First-principles data

rhombohedral bismuth telluride, Cr at an interstitial site (Cr_i) by DD-RSH-CAM (remark: a lower state may be missing; a further charge may be stable; this method missed its lab check) => upper limit of the stable charge-state range 2 e, lower limit of the stable charge states 0.00 e
rutile (titanium dioxide), Ti-site Ta (TaTi) by DFT-HSE06 (remark: a further charge may be stable; this method missed its lab check) => upper limit of the stable charge-state range 1 e, lower limit of the stable charge states 0.00 e
In3AlAs4 [P-43m], Ti on In's site, an ordered alloy by DFT-HSE06 (remark: this method missed its lab check) => upper limit of the stable charge-state range 1 e, lower limit of the stable charge states 0.00 e
tetragonal perovskite barium titanate, Ba-site Co (CoBa) by r2SCAN with HSE06 band edges (remark: the perfect host is probably unstable at 0 K; a further charge may be stable; this method missed its lab check) => upper limit of the stable charge-state range 2 e, lower limit of the stable charge states 0.00 e
cubic Y2O3 [Ia-3], interstitial Mo by DD-RSH-CAM (remark: a lower state may be missing; a further charge may be stable; this method missed its lab check) => upper limit of the stable charge-state range 6 e, lower limit of the stable charge states 0.00 e
indium gallium zinc oxide (ZnInGaO4) [No. 160], In-site Rh (RhIn) by DD-RSH-CAM (remark: the carriers may be the host's own; a charge may not be stable; a further charge may be stable) => upper limit of the stable charge-state range 4 e
zinc-blende GaSb [F-43m], interstitial Na by DD-RSH-CAM (remark: a lower state may be missing; this method missed its lab check) => upper limit of the stable charge-state range 1 e, lower limit of the stable charge states 0.00 e
beta-molybdenum disilicide, Ti at an interstitial site (Ti_i) by DD-RSH-CAM (remark: a lower state may be missing; a further charge may be stable; a charge may not be stable; this method missed its lab check) => upper limit of the stable charge-state range 2 e, lower limit of the stable charge states 0.00 e
ScAl7N8 [No. 8], Al-site Ti (TiAl), ordered alloy, Wyckoff position 2a, coordinated by 4 N at an average distance of 1.91 Å by DD-RSH-CAM (remark: this method missed its lab check) => upper limit of the stable charge-state range 1 e, lower limit of the stable charge states -1 e
alpha-gallium oxide, Al at an interstitial site (Al_i) by r2SCAN with HSE06 band edges (remark: a further charge may be stable; a lower state may be missing) => upper limit of the stable charge-state range 3 e, lower limit of the stable charge states 0.00 e
zinc-blende GaAs [F-43m], vanadium (V, which isn't a vacancy) on Ga's site by DD-RSH-CAM (remark: this method missed its lab check) => upper limit of the stable charge-state range 0.00 e, lower limit of the stable charge states -1 e
HZO (HfZrO4) [No. 65], Zr-site Au (AuZr) by DD-RSH-CAM (remark: a further charge may be stable) => upper limit of the stable charge-state range 1 e, lower limit of the stable charge states -3 e
rutile germanium dioxide [No. 136], Si at an interstitial site (Si_i) by DFT-HSE06 (remark: a further charge may be stable; a lower state may be missing; this method missed its lab check) => upper limit of the stable charge-state range 4 e, lower limit of the stable charge states 0.00 e
alpha-arsenic triselenide, Se-site P (PSe), 4e site, 2-fold As coordination, ⟨d⟩ = 2.41 Å by r2SCAN+rVV10 with HSE06 band edges (remark: this method missed its lab check) => upper limit of the stable charge-state range 1 e, lower limit of the stable charge states -1 e
dysprosium oxide (Dy2O3) [No. 206], F at an interstitial site (F_i) by r2SCAN with HSE06 band edges (remark: a lower state may be missing; a further charge may be stable) => upper limit of the stable charge-state range 0.00 e, lower limit of the stable charge states -1 e
tetragonal zirconia, F at an interstitial site (F_i) by r2SCAN with HSE06 band edges (remark: a lower state may be missing; a further charge may be stable) => upper limit of the stable charge-state range 3 e, lower limit of the stable charge states -1 e